r²SCAN predicts that In5GaAsPSb4 in Cm has a shortest distance from Sb to its first shell of neighbours of 2.656 Å and a longest distance from Sb to its first shell of neighbours of 2.859 Å.
r²SCAN predicts that InSbF6 in C2/m has a shortest distance from Sb to its first shell of neighbours of 2.190 Å and a longest distance from Sb to its first shell of neighbours of 2.198 Å.
r²SCAN predicts that LaY₃Sb₂Se₂ in Pm, no. 6 has a shortest distance from Sb to its first shell of neighbours of 3.030 Å and a longest distance from Sb to its first shell of neighbours of 3.148 Å.
GGA-PBEsol predicts that Al4N2PSb in Pm has a shortest distance from Sb to its first shell of neighbours of 2.580 Å and a longest distance from Sb to its first shell of neighbours of 2.641 Å.